Calculations on In3 O6 Sn1 (R3) with r2SCAN meta-GGA yield a lowest principal value of ρ_e-ph at 300 K from the r2SCAN functional of 49.28 μΩ-cm, a ratio of the largest to the smallest principal resistivity calculated with r2SCAN of 1.21, a phonon-limited resistivity at 77 K from the Ziman formula (r2SCAN) of 5.52 μΩ-cm, a temperature coefficient of the phonon-limited resistivity at 300 K in r2SCAN of 0.408 % per K, a r2SCAN Drude scattering time τ at 300 K of 7.9 fs and an unscreened plasma frequency ω_p from the r²SCAN functional of 3.44 eV. With r2SCAN meta-GGA, we obtain for Be2 C3 Ti2 (P6_3/mmc) a lowest principal value of ρ_e-ph at 300 K from the r2SCAN functional of 26.28 μΩ-cm. With r2SCAN meta-GGA, we obtain for Bi1 Sc6 Se5 (C2/m) a lowest principal value of ρ_e-ph at 300 K from the r2SCAN functional of 66.79 μΩ-cm. With r2SCAN meta-GGA, we obtain for Sb1 Sn4 (R-3m) a lowest principal value of ρ_e-ph at 300 K from the r2SCAN functional of 17.10 μΩ-cm, a ratio of the largest to the smallest principal resistivity calculated with r2SCAN of 1.34, a phonon-limited resistivity at 77 K from the Ziman formula (r2SCAN) of 4.02 μΩ-cm, a temperature coefficient of the phonon-limited resistivity at 300 K in r2SCAN of 0.342 % per K, a r2SCAN Drude scattering time τ at 300 K of 5.2 fs and an unscreened plasma frequency ω_p from the r²SCAN functional of 7.09 eV. With r2SCAN meta-GGA, we obtain for ordered LiMg0.5Hg0.5 (Fm-3m) a lowest principal value of ρ_e-ph at 300 K from the r2SCAN functional of 10.41 μΩ-cm, a ratio of the largest to the smallest principal resistivity calculated with r2SCAN of 1.00, a phonon-limited resistivity at 77 K from the Ziman formula (r2SCAN) of 1.92 μΩ-cm, a temperature coefficient of the phonon-limited resistivity at 300 K in r2SCAN of 0.365 % per K, a r2SCAN Drude scattering time τ at 300 K of 8.6 fs and an unscreened plasma frequency ω_p from the r²SCAN functional of 7.41 eV. With r2SCAN meta-GGA, we obtain for Ca3 Mg1 O1 (Pm-3m) a lowest principal value of ρ_e-ph at 300 K from the r2SCAN functional of 16.45 μΩ-cm, a ratio of the largest to the smallest principal resistivity calculated with r2SCAN of 1.00, a phonon-limited resistivity at 77 K from the Ziman formula (r2SCAN) of 2.44 μΩ-cm, a temperature coefficient of the phonon-limited resistivity at 300 K in r2SCAN of 0.366 % per K, a r2SCAN Drude scattering time τ at 300 K of 19.7 fs and an unscreened plasma frequency ω_p from the r²SCAN functional of 3.88 eV. With r2SCAN meta-GGA, we obtain for SrCu9Ge4 (I4/mcm) a lowest principal value of ρ_e-ph at 300 K from the r2SCAN functional of 18.31 μΩ-cm. With r2SCAN meta-GGA, we obtain for Mo7Si (Pm-3) a lowest principal value of ρ_e-ph at 300 K from the r2SCAN functional of 46.61 μΩ-cm, a ratio of the largest to the smallest principal resistivity calculated with r2SCAN of 1.00, a phonon-limited resistivity at 77 K from the Ziman formula (r2SCAN) of 5.87 μΩ-cm, a temperature coefficient of the phonon-limited resistivity at 300 K in r2SCAN of 0.374 % per K, a r2SCAN Drude scattering time τ at 300 K of 6.0 fs and an unscreened plasma frequency ω_p from the r²SCAN functional of 4.18 eV. Calculations on Ag2 Li2 Pd1 (R-3m) with r2SCAN meta-GGA yield a lowest principal value of ρ_e-ph at 300 K from the r2SCAN functional of 2.61 μΩ-cm, a ratio of the largest to the smallest principal resistivity calculated with r2SCAN of 5.82, a phonon-limited resistivity at 77 K from the Ziman formula (r2SCAN) of 0.61 μΩ-cm, a temperature coefficient of the phonon-limited resistivity at 300 K in r2SCAN of 0.368 % per K, a Drude relaxation time at 300 K of 27.3 fs and an unscreened plasma frequency ω_p from the r²SCAN functional of 7.05 eV. Calculations on N7 Sc6 Zr2 (Fm-3m) with r2SCAN meta-GGA yield a lowest principal value of ρ_e-ph at 300 K from the r2SCAN functional of 19.64 μΩ-cm, a ratio of the largest to the smallest principal resistivity calculated with r2SCAN of 1.00, a phonon-limited electrical resistivity at 77 K from the Ziman formula of 0.73 μΩ-cm, a temperature coefficient of the phonon-limited resistivity at 300 K in r2SCAN of 0.505 % per K, a r2SCAN Drude scattering time τ at 300 K of 16.0 fs and an unscreened plasma frequency ω_p from the r²SCAN functional of 3.95 eV. With r2SCAN meta-GGA, we obtain for K1 Na1 O6 Ta1 W1 (R-3m) a lowest principal value of ρ_e-ph at 300 K from the r2SCAN functional of 19.02 μΩ-cm, a ratio of the largest to the smallest principal resistivity calculated with r2SCAN of 2.59, a phonon-limited resistivity at 77 K from the Ziman formula (r2SCAN) of 1.66 μΩ-cm, a temperature coefficient of the phonon-limited resistivity at 300 K in r2SCAN of 0.487 % per K, a r2SCAN Drude scattering time τ at 300 K of 19.3 fs and an unscreened plasma frequency ω_p from the r²SCAN functional of 3.26 eV. With r2SCAN meta-GGA, we obtain for Ti3VB4CO (R3m) a lowest principal value of ρ_e-ph at 300 K from the r2SCAN functional of 22.90 μΩ-cm, a ratio of the largest to the smallest principal resistivity calculated with r2SCAN of 7.10, a phonon-limited electrical resistivity at 77 K from the Ziman formula of 1.49 μΩ-cm, a temperature coefficient of the phonon-limited resistivity at 300 K in r2SCAN of 0.471 % per K, a r2SCAN Drude scattering time τ at 300 K of 15.6 fs and an unscreened plasma frequency ω_p from the r²SCAN functional of 3.13 eV. With r2SCAN meta-GGA, we obtain for C4 Ti5 V1 (C2/m) a lowest principal value of ρ_e-ph at 300 K from the r2SCAN functional of 57.97 μΩ-cm. With r2SCAN meta-GGA, we obtain for NaCl-type dysprosium monoarsenide a lowest principal value of ρ_e-ph at 300 K from the r2SCAN functional of 29.66 μΩ-cm, a ratio of the largest to the smallest principal resistivity calculated with r2SCAN of 1.00, a phonon-limited resistivity at 77 K from the Ziman formula (r2SCAN) of 4.13 μΩ-cm, a temperature coefficient of the phonon-limited resistivity at 300 K in r2SCAN of 0.365 % per K, a r2SCAN Drude scattering time τ at 300 K of 40.3 fs and an unscreened plasma frequency ω_p from the r²SCAN functional of 2.02 eV. With r2SCAN meta-GGA, we obtain for Dy1 Ga3 (R-3m) a lowest principal value of ρ_e-ph at 300 K from the r2SCAN functional of 23.37 μΩ-cm.